First-principles data

surface reaction BH3(ads) + Cl(ads) → BH2(ads) + HCl(ads) on Co(0001)
functional: optB88-vdW//rev-vdW-DF2
remark: not checked against measurements
reaction energy (each species adsorbed separately): 1.84 eV

tetragonal HfO2 (P42/nmc, #137), Al-for-Hf substitution
functional: r2SCAN with HSE06 band edges
remark: the host's gap may be too narrow; the carriers probably lie mostly on the host's atoms; this method missed its lab check
transition level above valence band (+1/-1): 1.36 eV
transition level below conduction band (+1/-1): 5.00 eV

asymmetric 27.8° grain boundary (2 -8 7)/(-10 4 1) (Σ13) in fcc Al
functional: r2SCAN + Landauer transport
remark: this method missed its lab check
specific resistance: 0.376 fΩ m²
mean electron reflection probability (incident from the (2 -8 7) grain): 33.4 %
mean electron reflection probability (incident from the (-10 4 1) grain): 35.6 %
Landauer conductance per area: 0.9175 ×10¹⁵ S/m²

TiN(111) covered by a complete O layer continuing the N sublattice, with H on one third of the O atoms, reaction Ru(tmm)(CO)3 → Ru(tmm)(CO)2* + CO (Ru(tmm)(CO)3 = tricarbonyl(trimethylenemethane)ruthenium) at a full inhibitor layer of trimethoxy(propyl)silane (bound by Si(nPr)(OMe)3 + H* → SiC5H13O2* + CH4O; 1.8 per nm²), less one molecule per cell,, 1.62 nm² supercell, gas pressure 10 Pa
functional: transition-state theory on r2SCAN+rVV10
remark: not checked against measurements; a spectator ligand has slipped on or left its metal; from a constrained structure, not a true saddle; other bonds change too; the top may be a constrained point on the way into the layer; with estimated vibrations
log10 of the prefactor of the reaction from the adsorbed state in s⁻¹ (250 °C): 13.3
log10 of the rate constant of the reaction from the adsorbed state in s⁻¹ (250 °C): -7.3

amorphous In-Ga-O with In:Ga = 3:1, mean spectrum of 8 random O atoms, defect-free quenched configuration #2, spectral broadening 1 eV, measured ZnO peak used as the energy calibration standard
functional: LAK with a full core hole on r2SCAN geometries
remark: not checked against measurements; a learned potential made the glass
peak cross-section of the O K-edge absorption (the only peak): 0.95 Mb

gaseous MoCl4(OtBu), name: (tert-butoxo)tetrachloromolybdenum
functional: ωB97M-V//ωB97X-D3(BJ)
Mo 4d share of the orbital emptied by vertical ionization: 62 %
Cl 3p share of the orbital emptied by vertical ionization: 35 %
root-mean-square radius of the orbital emptied by vertical ionization: 1.7 Å

polar orthorhombic ZrO2 (No. 29) with La on 12.5% of cation sites, filling adjacent cation planes perpendicular to the b axis one after another, and compensating vacancies on 3.12% of O sites, Zr28La4O62 cell at its equilibrium lattice parameters
functional: r2SCAN+rVV10
remark: not checked against measurements
mean optical permittivity: 4.94

an isolated pair of neutral Ca and Ta atoms, lowest electronic state found, relative to the separate atoms
functional: scalar-relativistic ωB97M-V
remark: not checked against measurements; lacks spin-orbit coupling, which matters here
interaction energy (1 Å apart): 142.8 eV
interaction energy (1.1 Å apart): 92.34 eV
interaction energy (1.2 Å apart): 60.77 eV
interaction energy (1.3 Å apart): 40.28 eV
interaction energy (1.4 Å apart): 26.62 eV
interaction energy (1.5 Å apart): 17.59 eV

wurtzite GaN doped with 16.7% B on the cation sites, 0 GPa, Ga40B8N48 quasirandom supercell, single configuration, one polar domain
functional: DFT-r2SCAN
remark: not checked against measurements
elastic constant C11: 402 GPa
elastic constant C12: 140 GPa
elastic constant C13: 99 GPa
elastic constant C33: 399 GPa
elastic constant C44: 109 GPa

gaseous MoCl3(NCMe)2, name: bis(acetonitrile)trichloromolybdenum
functional: binary-encounter-Bethe (BEB) theory on Hartree-Fock orbitals with an ωB97M-V threshold
remark: not checked against measurements; Hartree-Fock's electronic state may differ from DFT's
electron-impact ionization rate coefficient (Maxwellian electrons, kT = 2 eV): 1.1e-15 m³/s
electron-impact ionization rate coefficient (Maxwellian electrons, kT = 3 eV): 7.1e-15 m³/s
electron-impact ionization rate coefficient (Maxwellian electrons, kT = 5 eV): 4.1e-14 m³/s
electron-impact ionization rate coefficient (Maxwellian electrons, kT = 10 eV): 2e-13 m³/s

the gas-phase ion-pair formation e⁻ + GeMe2(OMe)2 → GeMe(OMe)2⁺ + CH3⁻ + e⁻
functional: ωB97M-V//ωB97X-D3(BJ)
remark: not checked against measurements
thermochemical threshold energy at 0 K: 9.98 eV

AlCl2/Rh(111) adsorption system
functional: optB88-vdW//rev-vdW-DF2
remark: the same calculation in rev-vdW-DF2 missed its lab check; some starts fell apart, so it may be short-lived
formation energy (against Al(s), HCl(g) and H2(g)): -4.27 eV

amorphous SiO2 with 4.1 OH per nm², band of the antisymmetric C-H stretch of CH3 bonded to N (the highest in wavenumber of 3 such; one mode per cell) at the reacting site after the step O-H* + O-Hf(C5H5)(NMe2)2* → (O)2Hf(C5H5)(NMe2)* + HNMe2 (earlier: HfCp(NMe2)3 binds at O-H and loses NMe2 as HNMe2), 1.5 nm² cell
functional: rev-vdW-DF2
remark: not checked against measurements; one small patch, and a learned potential made the glass; the product may have lower forms
infrared intensity (per cell, field normal to the surface): 1.4 km/mol

amorphous 1:3:6 indium-gallium-zinc oxide, In atom (bonded to 5 O; to 6 O without the defect; 2.58 Å from the defect) at interstitial H (charge +1; as a hydroxyl; nearest metals Ga at 2.3 Å, Zn at 2.5 Å, In at 2.6 Å, In at 2.9 Å and Ga at 2.9 Å)
functional: HSE06 on r2SCAN geometries
remark: such values missed their lab check, which had only other elements; a learned potential made the glass
quadrupole coupling C_Q of ¹¹⁵In: 211 MHz

gas-phase dissociative ionization e⁻ + HfCp(OH)2 → HfCp(OH) + OH⁺ + 2 e⁻
functional: ωB97M-V//ωB97X-D3(BJ)
remark: not checked against measurements; spin-contaminated
thermochemical threshold energy at 0 K: 18.42 eV

gas-phase dissociative ionization e⁻ + MgH(NMe2) → Mg(NMe2)⁺ + H + 2 e⁻
functional: ωB97M-V//ωB97X-D3(BJ)
remark: not checked against measurements; a ground state's spin is unsure
thermochemical threshold energy at 0 K: 9.92 eV

layered hexagonal AlN alloyed with Mg and Ta (16.7% and 8.33% of the cation sublattice, respectively), flat layers imposed, in-plane cell vectors of the wurtzite phase's (0001) plane scaled by -1% biaxial strain, one special quasi-random Al36Mg8Ta4N48 cell
functional: r2SCAN+rVV10
volume per cation site: 19.24 Å³
c/a ratio: 1.424
mean in-plane stress (positive if tensile): -37.3 GPa

amorphous 2:1:2 indium-gallium-zinc oxide, O atom (of a hydroxyl; neighbours Zn at 2.10 Å (which has 4 O), In at 2.19 Å (6 O), In at 2.19 Å (5 O); H at 0.995 Å; 0.99 Å from the defect) at interstitial H (charge -1; as a hydroxyl; nearest metals In at 2.6 Å, Zn at 2.7 Å, In at 2.7 Å, In at 2.7 Å and In at 2.8 Å)
functional: LAK on r2SCAN geometries
remark: such values missed their lab check; a learned potential made the glass; it may ionize in a larger cell; metals trap two of the electrons, and in HSE06 such forms are almost never as stable as charge +1; includes a lasting rearrangement of the glass
quadrupole coupling C_Q of ¹⁷O: -4.90 MHz
field-gradient asymmetry η: 0.66

the gas-phase ion-pair formation e⁻ + tBuNHNH2 → (CH3)2CNHNH2⁺ + CH3⁻ + e⁻, parent molecule: tert-butylhydrazine
functional: PBE0-D3(BJ)//ωB97X-D3(BJ)
remark: not checked against measurements
thermochemical threshold energy at 0 K: 8.46 eV

gas-phase dissociation MoCp2F2⁺ → MoCp2F⁺ + F
functional: ωB97M-V//ωB97X-D3(BJ)
remark: not checked against measurements
dissociation energy at 0 K: 3.60 eV

amorphous 2:2:1 indium-gallium-zinc oxide, O atom (bonded to 1 In and 2 Ga; 2.52 Å from the defect) at interstitial H (charge +1; as a hydroxyl; nearest metals Ga at 2.4 Å, Zn at 2.6 Å, In at 2.7 Å, Ga at 2.8 Å and In at 2.9 Å)
functional: DFT-r2SCAN
remark: such values missed their lab check; a learned potential made the glass; the sign means little, as η is near 1
quadrupole coupling C_Q of ¹⁷O: 4.70 MHz
field-gradient asymmetry η: 0.94

Ga/Gd co-substituted wurtzite AlN with cation-site fractions of 16.7% Ga and 16.7% Gd, 0 GPa, Al32Ga8Gd8N48 quasirandom supercell, single configuration, one polar domain
functional: DFT-r2SCAN
remark: not checked against measurements
piezoelectric constant e33: 1.44 C/m²
piezoelectric constant e31: -0.57 C/m²
piezoelectric constant e15: -0.38 C/m²
piezoelectric constant e31,f of a clamped film: -1.10 C/m²

Sr-doped polar orthorhombic ZrO2 (Pca2₁) with Sr on 6.25% of cation sites and charge-compensating vacancies on 3.12% of O sites, biaxially strained (-2%) (001) film, one Zr30Sr2O62 special quasi-random supercell, monodomain state, direction 1 the long axis and direction 3 the polar axis, with P measured from fluorite
functional: DFT-PBEsol
remark: not checked against measurements; functionals disagree widely
piezoelectric constant d33,f of a clamped film (along its normal): -2.86 pm/V

third saddle point on the path by which the NH2O⁻ anion cleaves the Si–N bond of the silicon nitride model compound Si(OH)3-NH2 in water, 3 further explicit waters, etchant at 1 mol/L, associative path; at this point: H transfer
functional: B3LYP-D4/C-PCM
Si-N distance (bond to the leaving group): 2.025 Å
magnitude of the imaginary frequency: 718 cm-1

diamond (C), substitutional B dopant, defect charge of -1
functional: DFT-r2SCAN
displacement of B from the lattice site: 0.00 Å

gaseous RuMe(CO)⁺, triplet, cation of: carbonyl(methyl)ruthenium
functional: r2SCAN-D4//ωB97X-D3(BJ)
remark: the singlet is spin-contaminated, so the true gap is probably about twice this
electronic energy of the singlet relative to the triplet: 0.32 eV

coincidence interface of tetragonal MoSi2(110) with Si-terminated 3C-SiC(111), near-coincidence 4:9 cell, rotated through 0.1°, SiC layer under -2% and -2.3% in-plane strain
functional: DFT-PBEsol
remark: not checked against measurements; an idealized interface
work of cleaving inside the MoSi2, leaving its interfacial layer attached: 4.42 J/m²

an isolated pair of neutral Sr and Mo atoms, lowest electronic state found, head-on collision, by centre-of-mass energy
functional: scalar-relativistic ωB97M-V
remark: not checked against measurements
distance of closest approach (at 1000 eV): 0.651 Å
distance of closest approach (at 3000 eV): 0.4656 Å

orthorhombic TiSi2 (Fddd, #70), randomly distributed Si vacancies, 9% of Si sites, equivalent to 6.2 per 100 total lattice sites
functional: DFT-PBEsol
typical distance from Ti to the nearest Ti: 3.12 Å
typical distance from Ti to the nearest Si: 2.53 Å
typical distance from Si to the nearest Si: 2.50 Å

rutile cell of 8 TiO2 formula units with 2 Ti replaced with Al and 1 O atom removed, most stable configuration found, (110)-oriented film pseudomorphic on MoO2, P1 symmetry
functional: DD-PBE0 on r2SCAN+rVV10 geometries
remark: not checked against measurements
calculated band gap: 4.17 eV

HN(CH3)2/Ru(0001) adsorption system
functional: rev-vdW-DF2
shortest bond from adsorbate N to surface Ru: 2.24 Å
C-N bond length within the adsorbate: 1.48 Å

gaseous BiF
functional: PBE0-D3(BJ)
remark: spin-orbit coupling is treated only roughly
dipole moment: 3.10 D
HOMO energy: -6.22 eV
calculated HOMO-LUMO gap: 3.43 eV
zero-point energy: 3.3 kJ/mol
standard entropy at 298 K: 243 J/(mol K)
harmonic wavenumber of the strongest infrared band: 556 cm-1